crystal  experimental value  theory  electrical resistivity at 300 K [uOhm cm]
fcc barium  Ba (Im-3m): resistivity = 34.3 μΩ cm (300 K, 99.5% purity)  GGA-PBEsol  49